Simulation summary

α-cristobalite SiO2(101) with 4.9 single silanols per nm², reaction Ta-O-H* + GaMe3 → Ta-O-GaMe2* + CH4 (next cycle's ligand exchange; following O-H* + TaCl5 → O-TaCl4* + HCl and then O-TaCl4* + H2O → O-TaCl3(OH)* + HCl and then O-TaCl3(OH)* + H2O → O-TaCl2(OH)2* + HCl and then O-TaCl2(OH)2* + H2O → O-TaCl(OH)3* + HCl and then O-TaCl(OH)3* + H2O → O-Ta(OH)4* + HCl; the grafted Ta is bonded to one O and one OH of the surface), 1.63 nm² cell by HSE06-D3(BJ)//r2SCAN+rVV10 (remark: not checked against measurements) => adsorption energy before reaction (negative if bound) -0.98 eV, reaction energy (from the separated reactants to the separated products, at the best site found) -1.87 eV